Calculated properties

r²SCAN+rVV10 shifted to the HSE06 gap gives monoclinic UY<sub>2</sub>K<sub>3</sub>Se<sub>6</sub> (C2/m, #12) a theoretical offset of the absorption onset above the band gap of 0.05 eV, a lowest photon energy with direct absorption coefficient α<sub>dir</sub> ≥ 10 μm⁻¹ of 4.03 eV, a direct contribution to the absorption coefficient at 589 nm of 2.9 per μm and a photovoltaic efficiency limit of a 0.5 μm film from direct optical transitions of 29.0 %.
r²SCAN shifted to the HSE06 gap predicts that monoclinic V<sub>2</sub>ZrNa<sub>3</sub>S<sub>6</sub> (C2/m, #12) has a theoretical offset of the absorption onset above the band gap of 0.02 eV, a lowest photon energy with direct absorption coefficient α<sub>dir</sub> ≥ 10 μm⁻¹ of 1.39 eV, a direct contribution to the absorption coefficient at 589 nm of 0.00 per μm and a photovoltaic efficiency limit of a 0.5 μm film from direct optical transitions of 26.1 %.
r²SCAN+U shifted to the HSE06 gap gives tetragonal TaTi<sub>2</sub>O<sub>6</sub> (P4<sub>2</sub>nm, #102) a theoretical offset of the absorption onset above the band gap of 0.28 eV, a direct contribution to the absorption coefficient at 589 nm of 24 per μm and a photovoltaic efficiency limit of a 0.5 μm film from direct optical transitions of 20.2 %.
r²SCAN shifted to the HSE06 gap predicts that monoclinic V<sub>4</sub>CsS<sub>8</sub> (C2, #5) has a theoretical offset of the absorption onset above the band gap of 0.03 eV, a lowest photon energy with direct absorption coefficient α<sub>dir</sub> ≥ 10 μm⁻¹ of 0.80 eV, a direct contribution to the absorption coefficient at 589 nm of 32 per μm and a photovoltaic efficiency limit of a 0.5 μm film from direct optical transitions of 17.8 %.